According to DFT-PBEsol, AlIn3P4 (Cmce) (remark: doubtful: the cell and its end members may not have kept one structure) has an enthalpy of mixing ΔH_mix from the P63/mmc end members AlP and InP of 39.56 meV per atom. At the PET-OMat-S (machine-learned potential) level, ordered Al₀.₃₇₅In₀.₆₂₅P (No. 12) (remark: doubtful: the cell and its end members may not have kept one structure) shows an enthalpy of mixing ΔH_mix from the P63/mmc end members AlP and InP of 49.71 meV per atom.